Computed values

When the reaction C2H3O2* + H2O → AcOH + OH* at a full inhibitor layer of acetic acid (bound by AcOH + OH* → C2H3O2* + H2O; 4.1 per nm²) on amorphous MoO3 with 4.1 OH/nm² (model of the native oxide on Mo) (surface cell area 1.46 nm²) is calculated with rev-vdW-DF2//r2SCAN+rVV10 (remark: r2SCAN+rVV10 missed its lab check on layers' densities and losses; from a constrained structure, not a true saddle; one patch of a glass that a learned potential made), the activation barrier from the adsorbed state is 0.45 eV and the apparent activation energy relative to the separated reactants is 0.08 eV.
When the reaction Ru(tmm)(CO)3 → Ru(tmm)(CO)2* + CO* (Ru(tmm)(CO)3 = tricarbonyl(trimethylenemethane)ruthenium) at a full inhibitor layer of butylsilane (bound by SiH3(nBu) → SiC4H11* + ½ H2; 5.6 per nm²) on bare TiN(100) slab (surface cell area 1.78 nm²) is calculated with rev-vdW-DF2//r2SCAN+rVV10 (remark: not checked against measurements; from a constrained structure, not a true saddle; its electronic state is in doubt), the activation barrier from the adsorbed state is 5.86 eV.
We ran rev-vdW-DF2//r2SCAN+rVV10 on the reaction Ru(C6H6)(chd·H)* + H2 → RuH(C6H6)* + chd·H2 on a-HfO2 (6.7 OH/nm²) bearing O-Ru(C6H6)(chd·H)* formed by O-H* + Ru(C6H6)(chd) → O-Ru(C6H6)(chd·H)* (surface cell area 1.19 nm²) (remark: not checked against measurements; a lower path may exist; one patch of a glass that a learned potential made; other bonds change too) and found that its activation barrier from the adsorbed state is 0.82 eV and its apparent activation energy relative to the separated reactants is 0.69 eV.
We ran HSE06-D3(BJ)//r2SCAN+rVV10 on the reaction Mo(PhEt)2 → Mo(PhEt)* + PhEt (Mo(PhEt)2 = bis(ethylbenzene)molybdenum) on amorphous InGaZnO4 surface with an OH density of 6.9 nm⁻² (surface cell area 1.16 nm²) (remark: r2SCAN+rVV10 missed its lab check on barriers; a lower path may exist; an electron probably moves on adsorption; crowded by its periodic images; one patch of a glass that a learned potential made; the slab has a lower form) and found that its activation barrier from the adsorbed state is 1.83 eV.
When the reaction [C2H3O2]* + Hf(MeCp)2Me2 → Me* + [C2H3O2]Hf(MeCp)2Me* (Hf(MeCp)2Me2 = dimethylbis(methylcyclopentadienyl)hafnium) at a full inhibitor layer of acetic acid (bound by AcOH → C2H3O2* + ½ H2; 7.4 per nm²), less one molecule per cell, on W (110), bare (surface cell area 1.48 nm²) is calculated with optB88-vdW//r2SCAN+rVV10 (remark: not checked against measurements; from a constrained structure, not a true saddle; its electronic state is in doubt), the activation barrier from the adsorbed state is 4.47 eV.
We ran r2SCAN+rVV10 on the reaction O-H* + MoOCl4 → O-MoOCl3* + HCl on Si0.5Ge0.5(100) with Si–Ge dimers each carrying OH on the Si and H on the Ge, the OH alternating sides along the row (surface cell area 1.22 nm²) (remark: this method missed its lab check on barriers; an electron probably moves on adsorption; one random arrangement of the alloy) and found that its activation barrier from the adsorbed state is 0.76 eV.
When the reaction Hf(OtBu)4 → Hf(OtBu)3* + OtBu* (Hf(OtBu)4 = tetrakis(tert-butoxo)hafnium) on (2×2) oxygen-covered Ru(0001) surface (¼ ML in threefold hcp sites) (surface cell area 1.76 nm²) is calculated with r2SCAN+rVV10 (remark: this method missed its lab check on barriers; includes a rearrangement of the surface; the saddle covers only part of the step; the saddle may be that of another motion), the activation barrier from the adsorbed state is 0.35 eV.
When the reaction Mo(NtBu)2(NMe2)* + H2 → MoH(NtBu)2* + HNMe2 on wurtzite CoO(0001) with 5.7 bridging OH per nm² (a model of cobalt's native oxide), carrying the product of O-H* + Mo(NtBu)2(NMe2)2 → O-Mo(NtBu)2(NMe2)* + HNMe2 (surface cell area 1.40 nm²) is calculated with optB88-vdW//r2SCAN+rVV10 (remark: not checked against measurements; the reference surface relaxed to a lower form; this method nearly closes the oxide's gap), the activation barrier from the adsorbed state is 1.32 eV, the apparent activation energy relative to the separated reactants is 1.22 eV, the energy of the adsorbed products relative to the separated reactants is -0.20 eV, the ΔE, separated reactants → separated products is 1.08 eV and the ΔE_des (gaseous product) is 1.28 eV.
When the reaction RuCp2 → Ru(C5H5)* + C5H5* (RuCp2 = bis(cyclopentadienyl)ruthenium) on adsorbate-free amorphous Al2O3 (surface cell area 1.11 nm²) is calculated with optB88-vdW//r2SCAN+rVV10 (remark: r2SCAN+rVV10 missed its lab check on barriers; a lower path may exist; includes a rearrangement of the surface; one patch of a glass that a learned potential made), the activation barrier from the adsorbed state is 2.53 eV.
We ran HSE06-D3(BJ)//r2SCAN+rVV10 on the reaction MoO2(acac)* + H2 → (MoO2(acac)·H2)* (with its H-H bond parted) on amorphous WO3 with 4.1 OH per nm² (a model of tungsten's native oxide), carrying the product of MoO2(acac)2 → MoO2(acac)* + acac* (surface cell area 1.46 nm²) (remark: not checked against measurements; a spin crossing wasn't calculated; one patch of a glass that a learned potential made; the path was followed in a higher electronic state; the precursor's own reaction is doubtful) and found that its activation barrier from the adsorbed state is 1.62 eV and its apparent activation energy relative to the separated reactants is 1.53 eV.
We ran r2SCAN+rVV10 on the reaction C5H14NSi* → CH2* + C4H12NSi* at a full inhibitor layer of (dimethylamino)trimethylsilane (bound by SiMe3(NMe2) → SiC5H14N* + ½ H2; 1.8 per nm²) on bare Pt(111) (1.67 nm² cell) (remark: this method missed its lab check on layers' densities and losses) and found that its barrier height is 0.72 eV.
We ran HSE06-D3(BJ)//r2SCAN+rVV10 on the reaction Mo(CO)6 → MoC6O6(NH2)* (in which the surface's Si-N bond parts, with what it took from the surface in brackets) on Si(100)-(2×1), with one NH2 and one H on each dimer, and every NH2 on the same side of the row (1.18 nm² cell) (remark: r2SCAN+rVV10 missed its lab check on barriers) and found that its activation barrier from the adsorbed state is 1.17 eV and its apparent activation energy relative to the separated reactants is 0.57 eV.
We ran rev-vdW-DF2//r2SCAN+rVV10 on the reaction O-H* + MoO2(acac)2 → O-MoO2(acac)* + Hacac (MoO2(acac)2 = bis(acetylacetonato)dioxomolybdenum) on Cu native-oxide surrogate, Cu2O(100) with 5.6 bridging OH per square nanometer (surface cell area 1.43 nm²) (remark: r2SCAN+rVV10 missed its lab check on barriers; a lower path may exist; crowded by its periodic images; the saddle covers only part of the step) and found that its activation barrier from the adsorbed state is 0.59 eV and its apparent activation energy relative to the separated reactants is -0.56 eV.
When the reaction MoOF3* + H2 → MoHF3(OH)* on non-crystalline Ta2O5 with 4.7 OH nm⁻², on which O-H* + MoOF4 → O-MoOF3* + HF has taken place (surface cell area 1.27 nm²) is calculated with HSE06-D3(BJ)//r2SCAN+rVV10 (remark: not checked against measurements; one patch of a glass that a learned potential made; the precursor's own reaction is doubtful; the slab has a lower form), the activation barrier from the adsorbed state is 2.47 eV, the apparent activation energy relative to the separated reactants is 2.40 eV and the energy of the adsorbed products relative to the separated reactants is 1.10 eV.
When the reaction Ge-H* + MoOCl4 → Ge-Cl* + MoHOCl3 on Ge(100)-(2×1), with one H on each dimer atom (1.28 nm² cell) is calculated with optB88-vdW//r2SCAN+rVV10 (remark: r2SCAN+rVV10 missed its lab check on barriers; an electron probably moves on adsorption), the activation barrier from the adsorbed state is 0.80 eV.
We ran RPBE//r2SCAN+rVV10 on the reaction C7H15F3NSi* → CH2* + C6H13F3NSi* at a full inhibitor layer of (dimethylamino)dimethyl(3,3,3-trifluoropropyl)silane (bound by SiMe2(C2H4CF3)(NMe2) → SiC7H15NF3* + ½ H2; 2.0 per nm²) on Mo (110), bare (surface cell area 1.54 nm²) (remark: r2SCAN+rVV10 missed its lab check on layers' densities and losses; the reference surface relaxed to a lower form) and found that its barrier height is 0.56 eV.
We ran rev-vdW-DF2//r2SCAN+rVV10 on the reaction MoO2Cl2 → MoOCl2* + O* on Cu(100) with 0.5 ML Cl in fourfold hollows, c(2×2) (surface cell area 1.01 nm²) (remark: r2SCAN+rVV10 missed its lab check on barriers) and found that its activation barrier from the adsorbed state is 2.19 eV and its apparent activation energy relative to the separated reactants is 1.84 eV.
When the reaction O-H* + MoO2Br2 → O-MoOBr2(OH)* on disordered RuO2 layer on Ru(0001), with 3.8 OH per nm² (a model of ruthenium's native oxide) (1.57 nm² cell) is calculated with optB88-vdW//r2SCAN+rVV10 (remark: r2SCAN+rVV10 missed its lab check on barriers; a structure isn't fully relaxed; includes a change of the surface's moments; its electronic state is in doubt; one patch of a glass that a learned potential made; other bonds change too; the adsorbed molecule has a nearly broken bond), the activation barrier from the adsorbed state is 1.07 eV.
When the reaction Ru(tmm)(CO)3 → Ru(tmm)(CO)2* + CO (Ru(tmm)(CO)3 = tricarbonyl(trimethylenemethane)ruthenium) on α-cristobalite SiO2(101) slab terminated by single silanols at a coverage of 4.9 nm⁻² (surface cell area 1.63 nm²) is calculated with HSE06-D3(BJ)//r2SCAN+rVV10 (remark: r2SCAN+rVV10 missed its lab check on barriers; a lower path may exist), the activation barrier from the adsorbed state is 1.74 eV and the apparent activation energy relative to the separated reactants is 1.08 eV.
We ran r2SCAN+rVV10 on the reaction C4H12NSi* → CH3* + C3H9NSi* at a full inhibitor layer of bis(dimethylamino)dimethylsilane (bound by SiMe2(NMe2)2 → SiC4H12N* + C2H6N*; 1.3 per nm²) on bare C54-TiSi2(001) (1.57 nm² cell) (remark: this method missed its lab check on layers' densities and losses; the slab has a lower form) and found that its barrier height is 1.02 eV.
We ran rev-vdW-DF2//r2SCAN+rVV10 on the reaction N-H* + Ru(dmbd)(CO)3 → N-Ru(CO)3(dmbd·H)* (Ru(dmbd)(CO)3 = tricarbonyl(2,3-dimethylbutadiene)ruthenium) on amorphous Si2N2O with 1.7 NH2, 3.4 OH and 3.4 NH per nm² (1.18 nm² cell) (remark: r2SCAN+rVV10 missed its lab check on barriers; a lower path may exist; its edge-sharing tetrahedra may be unusually reactive; one patch of a glass that a learned potential made; the slab has a lower form) and found that its activation barrier from the adsorbed state is 1.90 eV and its apparent activation energy relative to the separated reactants is 1.21 eV.
We ran rev-vdW-DF2//r2SCAN+rVV10 on the reaction N-H* + HfCp(NMe2)3 → N-Hf(NMe2)3* + CpH (HfCp(NMe2)3 = (cyclopentadienyl)tris(dimethylamido)hafnium) on amorphous Si3N4, surface groups: 4.3 NH2/nm² + 4.3 NH/nm² (surface cell area 1.16 nm²) (remark: r2SCAN+rVV10 missed its lab check on barriers; a lower, reacted state exists; crowded by its periodic images; its edge-sharing tetrahedra may be unusually reactive; one patch of a glass that a learned potential made; the slab has a lower form) and found that its activation barrier from the adsorbed state is 1.27 eV.
When the reaction O-H* + HfCp(NMe2)3 → O-Hf(C5H5)(NMe2)2* + HNMe2 (HfCp(NMe2)3 = (cyclopentadienyl)tris(dimethylamido)hafnium) on OH-functionalized 4H-SiC(0001) with one group on each top-layer Si atom (surface cell area 0.98 nm²) is calculated with r2SCAN+rVV10 (remark: this method missed its lab check on barriers; a higher saddle may lie on the way; on the hexagonally stacked one of this polytype's two terraces), the activation barrier from the adsorbed state is 0.21 eV and the apparent activation energy relative to the separated reactants is -0.56 eV.
We ran r2SCAN+rVV10 on the reaction Ru(dmbd)(CO)2* + H2 → Ru(dmbd)(CO)2(H2) (which leaves the surface) on hydroxylated monoclinic ZrO2(-111), with 4.5 bridging OH per nm², carrying the product of Ru(dmbd)(CO)3 → Ru(dmbd)(CO)2* + CO (surface cell area 1.33 nm²) (remark: not checked against measurements) and found that its activation barrier from the adsorbed state is 0.81 eV, its apparent activation energy relative to the separated reactants is 0.61 eV, its energy of the adsorbed products relative to the separated reactants is 0.14 eV, its ΔE, separated reactants → separated products is 0.83 eV and its ΔE_des (gaseous product) is 0.69 eV.